Calculated properties

| compound | symmetry | theory | electron complexity factor (HSE06) | minimum eigenvalue of the electron effective mass tensor at the HSE06 level [m_0] | effective mass m* of electrons along the axis of largest mass from the HSE06 hybrid functional [m_0] | minimum vertical separation between the two lowest conduction bands near the CBM (HSE06) [eV] | assured Fermi surface complexity factor for electrons from HSE06 | assured DOS mass md* for electrons from HSE06 [m_0] |
|---|---|---|---|---|---|---|---|---|
| ReAlGe | I4mm | HSE06 | 2.1 | 0.26 | 0.48 | 1.23 | 2.1 | 0.61 |
| AgMgGaSe₃ | Cm | HSE06 | 1 | 0.13 | 0.21 | 1.98 | 1 | 0.17 |
| Zn5In2Te8 | I-4m2 | HSE06 | 1.1 | 0.17 | 0.18 | 0.02 | 1.1 | 0.18 |
| In₅P₃S₃ | Pmm2 | HSE06 | 0.9 | 0.15 | 0.18 | 1.1 | 0.9 | 0.16 |